Calculated properties

When the etch step (*Ge)2(*GeH)Ge(OH) + HF(g) + HF(g) → (*Ge)2(*GeH)GeF + HF(g) + H2O(g) (HF replacing OH, with a second HF as the proton's relay) on OH/H-terminated Ge(100)-(2×1) (one of each per dimer, all OH on one side of the row) (Ge with initial-state bonds to O at 1.80 Å and to Ge at 2.44, 2.45 and 2.52 Å, 1.80 Å bond cleaving, in a 1.28 nm² cell) is calculated with HSE06-D3(BJ)//r2SCAN+rVV10 (remark: its k-points omit Γ, so the gap may be too wide), the vacuum-referenced energy of the slab's lowest unoccupied state after reaction and desorption of any volatile product is -3.80 eV.
We ran r2SCAN+rVV10 on the etch step (*C)2CH2 → the surface without it + CH2(g) (CH2 leaving; once the site has reacted with 1 H2) on 1 ML H on diamond(111), i.e. one H atom per top-layer C atom (simulation box with 0.88 nm² in-plane area) (remark: its k-points omit Γ, so the gap may be too wide) and found that its vacuum-referenced energy of the slab's lowest unoccupied state after reaction and desorption of any volatile product is -1.22 eV.
When the reaction O-H* + B(NMe2)3 → O-B(NMe2)2* + HNMe2 (first ligand exchange) on α-cristobalite SiO2(101) at a hydroxyl coverage of 4.9 nm⁻² (one OH per silanol Si) (simulation box cross-sectional area: 1.63 nm2) is calculated with HSE06-D3(BJ)//r2SCAN+rVV10, the vacuum-referenced LUMO level of the slab after the step and desorption of any gaseous product is -1.09 eV.
When the reaction Si-H* + AlMe3 → Si-Me* + AlHMe2 (ligand's swap with surface hydrogen) on Si(100)-(2×1):H (one H per dimer atom) (simulation box cross-sectional area: 1.18 nm2) is calculated with r2SCAN+rVV10 (remark: its k-points omit Γ, so the gap may be too wide), the vacuum-referenced LUMO level of the slab after the step and desorption of any gaseous product is -3.40 eV.
When the etch step (*N)2(*NH)Si(CF3) + HF(g) → (*N)2(*NH)SiF + CHF3(g) (HF replacing CF3) on β-Si3N4(0001) with a mixed termination of 6.0 NH2 nm⁻² and 6.0 NH nm⁻² (simulation box with 1.50 nm² in-plane area) is calculated with HSE06-D3(BJ)//r2SCAN+rVV10, the vacuum-referenced energy of the slab's lowest unoccupied state after reaction and desorption of any volatile product is -0.74 eV.